First-principles data

## stepped Ir(100) surface with a single Pt adatom at a close-packed step
transition-state theory on r2SCAN+rVV10 results
remark: this method missed its lab check on barriers
rate constant k(25 °C) per path for hops along the step's lower edge: 0.22 s⁻¹
rate constant k(100 °C) per path for hops along the step's lower edge: 100 s⁻¹
rate constant k(250 °C) per path for hops along the step's lower edge: 110000 s⁻¹
rate constant k(400 °C) per path for hops along the step's lower edge: 5e+06 s⁻¹